Calculated properties

## monoclinic HfO2, complex of Zr incorporated on the Hf sublattice and Ti incorporated on the Hf sublattice, charge -1, spin 1/2, about C1 symmetry, nucleus: Zr with 7 O at 2.03 to 2.29 Å, part of the defect, 3.85 Å from the atom with the most spin
PBEsol on HSE06 geometries results
Voronoi spin population of the atom: 0.014 electrons

## C-type Y2O3, Hf incorporated on the Y sublattice, charge 0, spin 1/2, on the Y site with 6 O at a mean 2.28 Å, about C1 symmetry, nucleus: Hf with 6 O at 2.06 to 2.14 Å, part of the defect, 3.5 Å from the atom with the most spin
r2SCAN on HSE06 geometries results
Voronoi spin population of the atom: 0.005 electrons

## zinc-blende GaP, complex of a vacancy on the Ga sublattice and O incorporated on the P sublattice, charge -1, spin 1/2, about C1 symmetry, nucleus: Ga with 4 P at 2.36 to 2.41 Å, 5.58 Å from the atom with the most spin
HSE results
Voronoi spin population of the atom: 0.029 electrons
local s-channel spin population (PAW-sphere projection): 0.003 electrons
PAW-sphere p spin population of the atom: 0.018 electrons
Nd↑ − Nd↓ in the atom's PAW sphere: 0.006 electrons

## diamond cubic Si in Fd-3m, Au on Si's site next to Bi on Si's site, charge +1, spin 3/2, about C3v symmetry, nucleus: Si with 3 Si at 2.34 Å and 1 Au at 2.41 Å, 2.41 Å from the atom with the most spin, mean of 3 alike
PBEsol on HSE06 geometries results
remark: the ground state is unsure; not a gapped ground state in this method
Voronoi spin population of the atom: 0.228 electrons

## rutile GeO2 in P42/mnm, complex of Si incorporated on the Ge sublattice and Al incorporated on the Ge sublattice, charge 0, spin 1/2, about Cs symmetry, nucleus: Si with 6 O at 1.75 to 1.94 Å, part of the defect, 1.94 Å from the atom with the most spin
DD-PBE0 on HSE06 geometries results
Voronoi spin population of the atom: -0.011 electrons

## HfSiO4 in I41/amd, complex of Ti incorporated on the Hf sublattice and F incorporated on the O sublattice, charge 0, spin 1/2, about Cs symmetry, nucleus: F with 1 Si at 1.65 Å and 1 Hf at 2.23 Å, part of the defect, 2.77 Å from the atom with the most spin
PBEsol on HSE06 geometries results
Voronoi spin population of the atom: 0.023 electrons

## 4H-SiC, complex of vanadium incorporated on the Si sublattice and As incorporated on the Si sublattice, 4H polytype, charge +1, spin 1/2, on the hexagonal site of Si and the quasi-cubic site of Si, about Cs symmetry, nucleus: V with 4 C at 1.94 to 2.02 Å, part of the defect and with the most spin
DD-PBE0 on HSE06 geometries results
Voronoi spin population of the atom: 0.973 electrons

## ZB InP, complex of S incorporated on the P sublattice and O incorporated on the P sublattice, charge +1, spin 1/2, about Cs symmetry, nucleus: In with 4 P at 2.55 to 2.58 Å, 4.39 Å from the atom with the most spin, mean of 2 alike
r2SCAN on HSE06 geometries results
remark: this charge is never the stable one
Voronoi spin population of the atom: 0.012 electrons

## rutile TiO2, Mn incorporated on the Ti sublattice, charge +1, spin 2, about C1 symmetry, nucleus: Mn with 6 O at 1.86 to 1.96 Å, part of the defect and with the most spin
HSE results
remark: a lower, rearranged state exists
Voronoi spin population of the atom: 2.864 electrons
local s-channel spin population (PAW-sphere projection): 0.013 electrons
PAW-sphere p spin population of the atom: 0.023 electrons
Nd↑ − Nd↓ in the atom's PAW sphere: 2.833 electrons

## hexagonal La2O3 in P-3m1, Cu on La's site, charge +1, spin 1/2, about C1 symmetry, nucleus: Cu with 4 O at 1.84 to 1.88 Å and 2 La at 3.21 Å, part of the defect, 3.65 Å from the atom with the most spin
DD-PBE0 on HSE06 geometries results
remark: a lower, rearranged state exists
Voronoi spin population of the atom: -0.001 electrons

## wurtzite GaN, complex of P incorporated on the N sublattice and F incorporated on the N sublattice, charge +1, spin 1/2, about C1 symmetry, nucleus: F with 3 Ga at 1.99 to 2.29 Å, part of the defect, 2.53 Å from the atom with the most spin
r2SCAN on HSE06 geometries results
remark: this charge is never the stable one
Voronoi spin population of the atom: 0.102 electrons

## zinc-blende GaAs in F-43m, Au incorporated on the Ga sublattice, charge +1, spin 3/2, about C3v symmetry, nucleus: As with 3 Ga at 2.45 to 2.46 Å and 1 Au at 2.52 Å, 2.52 Å from the atom with the most spin, mean of 3 alike
PBEsol on HSE06 geometries results
remark: the ground state is unsure; not a gapped ground state in this method
Voronoi spin population of the atom: 0.210 electrons

## monoclinic ZrO2 in P21/c, complex of Nb incorporated on the Zr sublattice and Mg incorporated on the Zr sublattice, charge -2, spin 1/2, about C1 symmetry, nucleus: O with 1 Zr at 1.98 Å, 1 Nb at 1.99 Å and 1 Mg at 2.16 Å, 1.99 Å from the atom with the most spin
r2SCAN on HSE06 geometries results
Voronoi spin population of the atom: 0.033 electrons

## zinc-blende SiGe in F-43m, Pt incorporated on the Si sublattice, an ordered alloy, charge +1, spin 1/2, about C3v symmetry, nucleus: Ge with 3 Si at 2.39 to 2.42 Å and 1 Pt at 2.43 Å, 2.43 Å from the atom with the most spin, mean of 3 alike
HSE results
remark: sensitive to the k-mesh
Voronoi spin population of the atom: 0.040 electrons
local s-channel spin population (PAW-sphere projection): 0.001 electrons
PAW-sphere p spin population of the atom: 0.013 electrons
Nd↑ − Nd↓ in the atom's PAW sphere: 0.005 electrons

## w-AlN, complex of O incorporated on the N sublattice and Hf incorporated on the Al sublattice, charge +1, spin 1/2, about C1 symmetry, nucleus: Hf with 3 N at 1.99 to 2.10 Å and 1 O at 2.13 Å, part of the defect and with the most spin
r2SCAN on HSE06 geometries results
Voronoi spin population of the atom: 0.339 electrons

## alpha-Al2O3 in R-3c, complex of Ga incorporated on the Al sublattice and Cl incorporated on the O sublattice, charge +2, spin 1/2, about C1 symmetry, nucleus: Al with 6 O at 1.81 to 2.02 Å, 1.86 Å from the atom with the most spin
PBEsol on HSE06 geometries results
Voronoi spin population of the atom: -0.004 electrons

## HfZrO4 in Pc, La on Zr's site next to W on Hf's site, polar orthorhombic phase, Hf and Zr in alternate (001) planes, charge -2, spin 3/2, about C1 symmetry, nucleus: La with 8 O at 2.21 to 2.83 Å, part of the defect, 3.65 Å from the atom with the most spin
DD-PBE0 on HSE06 geometries results
Voronoi spin population of the atom: 0.012 electrons

## Si2N2O in Cmc21, complex of C incorporated on the N sublattice and B incorporated on the Si sublattice, charge -1, spin 1/2, about C1 symmetry, nucleus: C with 1 B at 1.63 Å and 2 Si at 1.81 Å, part of the defect and with the most spin
r2SCAN on HSE06 geometries results
Voronoi spin population of the atom: 0.789 electrons

## diamond-cubic Ge in Fd-3m, N on Ge's site next to a vacancy of Ge, at the measured lattice, charge 0, spin 1/2, about Cs symmetry, nucleus: Ge with 3 Ge at 2.47 to 2.55 Å, 3.53 Å from the atom with the most spin, mean of 2 alike
PBEsol on HSE06 geometries results
remark: probably depends on the cell's size; sensitive to the k-mesh
Voronoi spin population of the atom: 0.041 electrons

## β-Ga2O3 in C2/m, vanadium incorporated on the Ga sublattice, charge 0, spin 1, on the Ga site with 6 O at a mean 2.00 Å, about Cs symmetry, nucleus: V with 6 O at 1.95 to 2.09 Å, part of the defect and with the most spin
r2SCAN on HSE06 geometries results
Voronoi spin population of the atom: 1.841 electrons

## rutile SnO2 in P42/mnm, Cu on Sn's site, charge 0, spin 3/2, about C2v symmetry, nucleus: Cu with 6 O at 1.92 to 2.08 Å, part of the defect and with the most spin
r2SCAN on HSE06 geometries results
remark: the ground state is unsure
Voronoi spin population of the atom: 1.033 electrons